Compound, Symmetry, System, Method, Remark, Result
Fe3AlSi2(110) slab, P4/mmm, t_film = 7.8 Å, DFT (PBEsol), -, density of states N(E) averaged over approximately EF ± 0.2 eV 0.877 states/eV per atom; spin polarization around the Fermi energy -43.48 %; maximum atom-resolved spin moment 0.936 μ_B
YSc4In3N8, C2/m, "neutral nitrogen vacancy (next to 2 In, 2 Sc and 2 Y), 32-atom supercell, referenced to the pure elements", hybrid DFT (HSE06), doubtful: it includes the strain energy of another functional's geometry, E_f 2.70 eV
TaNi2Si2, Fmmm, -, PBEsol+DMFT, -, largest long-lived d-shell local moment in the paramagnetic state 0.032 μ_B; largest instantaneous d-shell magnetic moment 0.944 μ_B; quasi-particle mass in units of the bare band mass 1.107
Cs2SnZn2Te4, C2/m, -, hybrid DFT (HSE06), -, formation energy from the elements -0.76 eV atom⁻¹
Ta2Sn, I4/mmm, "Pb substituting for Ta, 1 in 18", r²SCAN+SOC, -, density of states N(E) averaged over approximately EF ± 0.4 eV 0.477 states/eV per atom
Cd5ZnS6, Pm, "neutral sulfur vacancy (site 2 of 6), 24 atoms/cell", hybrid DFT (HSE06), -, calculated maximum gap around the Fermi energy 2.276 eV; calculated energy gap between occupied and unoccupied states 2.276 eV
Sc2HfIr9, P4/mmm, "neutral nitrogen interstitial, 24-atom supercell, referenced to the pure elements", DFT (r2SCAN), -, E_f 0.98 eV
Mg3La3Ir2Au, P-62m, -, PET-OMAD-S (machine-learned potential), -, average volume per atom 22.5 Å^3/atom
Mn2GeBr6, C2/m, -, rMS-RPBEl, -, net magnetization 1.11 μB/atom
Be2Hg5Te7, Cm, "neutral Hg vacancy (site 4 of 5), 42-atom cell", DFT (LDA), doubtful, net μ_spin per cell 0.151 μ_B; maximum atom-resolved spin moment 0.009 μ_B
SnSi4C3Ge2, Imm2, "sheet, 2 layers", r²SCAN+rVV10, doubtful, work function Φ 5.08 eV
Zr4InGeN2, P-6m2, "neutral germanium-on-indium antisite defect, 32-atom supercell, referenced to the pure elements", DFT (PBEsol), -, E_f -0.05 eV
In8AlGaAs10, Cm, -, r²SCAN+rVV10, doubtful: it includes the strain energy of another functional's geometry, formation energy referenced to the Imm2 phases of In4AlAs5 and In4GaAs5 0.197 meV atom⁻¹
RuCoCu2Al6, P3m1, -, SCAN+rVV10, doubtful: it includes the strain energy of another functional's geometry, formation energy from the elements -0.48 eV atom⁻¹
NbMoCo5Al, Amm2, -, HISS, doubtful: the cell isn't fully relaxed, density of states N(E) averaged over approximately EF ± 0.4 eV 0.456 states/eV per atom
Ag4Cl3Br, I-42m, "selenium incorporated on the chlorine sublattice (site 2 of 2), substitution level 1/12", r²SCANh, -, calculated maximum gap around the Fermi energy 1.512 eV; calculated energy gap between occupied and unoccupied states 0.000 eV
PtPd4Ni4, I4/mmm, -, r²SCAN+rVV10, -, density of states N(E) averaged over approximately EF ± 0.4 eV 1.061 states/eV per atom; spin polarization around the Fermi energy -71.62 %; maximum atom-resolved spin moment 1.000 μ_B
cubic Rb3Bi(110) slab, -, t_film = 9.5 Å, AM05, doubtful, work function Φ 1.69 eV
Rh2CoAl(110) slab, Fm-3m, t_film = 6.3 Å, hybrid DFT (HSE06), doubtful: it includes the strain energy of another functional's geometry, surface energy per unit area 2.01 J/m2
Ba3Pt3Ga, P-1, "lanthanum incorporated on the barium sublattice (next to 2 Ga and 6 Pt), substitution level 1/12", hybrid DFT (HSE06), -, substitution energy -0.61 eV
Ir4Zn3Si, I4/mmm, "copper incorporated on the zinc sublattice (14-fold site), substitution level 1/12", hybrid DFT (HSE06), -, substitution energy 1.15 eV
LiNi2IO6, R3, "neutral oxygen vacancy (4-fold site), 40-atom supercell, referenced to the pure elements", DFT (PBEsol), -, E_f 1.93 eV
Zr2TaS5Te, Cm, -, r²SCAN+rVV10, -, formation energy from the elements -1.49 eV atom⁻¹
PtCu5, P2/m, -, MEAM (force field), -, bulk modulus B 155 GPa
NbFe2, Fd-3m, "zinc incorporated on the iron sublattice, substitution level 1/16", DFT (r2SCAN), doubtful, net μ_spin per cell 30.77 μ_B
Ga2SeS, P-6m2, "Hg substituting for Ga (site 2 of 4), 1 in 24", DFT (LDA), doubtful, net μ_spin per cell 0.001 μ_B; maximum atom-resolved spin moment 0.000 μ_B
Sn3HgMg4S6Te2, I4mm, -, PET-OMat-S (machine-learned potential), -, formation energy from the elements -0.71 eV atom⁻¹
NiAl8, I4/mmm, "neutral nickel-on-aluminum antisite defect (next to 11 Al and 1 Ni), 27 atoms/cell", v2-sregTM, -, density of states N(E) averaged over approximately EF ± 0.4 eV 0.438 states/eV per atom
Ge5Si7, P2, "neutral germanium vacancy (site 2 of 3), 48-atom supercell, Ge-rich conditions", AM05, doubtful: it includes the strain energy of another functional's geometry, E_f 3.13 eV
TiIrCo6, P4/mmm, -, DFT (r2SCAN), doubtful, density of states N(E) averaged over approximately EF ± 0.4 eV 0.837 states/eV per atom; spin polarization around the Fermi energy -57.51 %; maximum atom-resolved spin moment 1.880 μ_B
Ru2CoCuAl4, -, "(110)-cut slab, with a thickness of about 8 Å", hybrid DFT (HSE06), -, calculated band gap 0.00 eV
La8Ag2Al(010) slab, C2/m, t_film = 7.7 Å, hybrid DFT (HSE06), -, calculated band gap 0.00 eV